Calculated properties

When ordered GaAs₀.₅Sb₀.₅ in Cm is calculated with DFT-LDA, the cell volume per atom is 24.9 Å³/atom.